Calculated properties

Calculations on germania in P2_1/c, no. 14 with DFT-HSE06 yield an E (HSE06) of 381 GPa, a G_HSE06 of 152 GPa and a volumetric elastic modulus of 261 GPa. Measurements on GeO2 (amorphous, glass) find a Young's modulus of 43.3 GPa. Measurements on GeO2 (amorphous, vitreous) find a shear modulus of 18.1 GPa (298 K). Measurements on GeO2 (argutite, P42/mnm) find a bulk modulus of 258 GPa (isothermal).

With DFT-HSE06, we obtain for Be3MgO4 in Pmn2_1, no. 31 an E (HSE06) of 274 GPa, a G_HSE06 of 108 GPa, a bulk modulus calculated with the HSE06 hybrid functional of 193 GPa and a specific modulus of elasticity of 90.0 GPa cm³/g.

With DFT-HSE06, we obtain for Ni3CoO4 in R-3m an E (HSE06) of 259 GPa, a G_HSE06 of 100 GPa and a volumetric elastic modulus of 207 GPa.

With DFT-HSE06, we obtain for Al7In5O18 in P222_1, no. 17 an E (HSE06) of 272 GPa, a G_HSE06 of 106 GPa and a volumetric elastic modulus of 213 GPa.

With DFT-HSE06, we obtain for Hf2ZrO6 in P42/mnm an E (HSE06) of 277 GPa, a G_HSE06 of 107 GPa and a volumetric elastic modulus of 223 GPa.